First-principles data

formula  space group  system  theory  remark  principal ⁷⁵As hyperfine value (smallest in size) [MHz]  principal ⁷⁵As hyperfine value (middle in size) [MHz]  principal ⁷⁵As hyperfine value (largest in size) [MHz]
4H-CSi  P63mc, hexagonal  complex of an As-for-Si substitution and an interstitial O atom (As_{Si}–O_{i}), 4H polytype, charge 0, spin 1/2, on the quasi-cubic site of Si, about C1 symmetry, nucleus: As with 4 C at 1.89 to 1.92 Å, part of the defect, 3.66 Å from the atom with the most spin  HSE  this charge is never the stable one; probably depends on the cell's size; rough, as it's sensitive to the k-mesh; the isotropic part lacks core polarization; in a test radical the isotropic part was over 25% off the all-electron value  99.0  99.2  104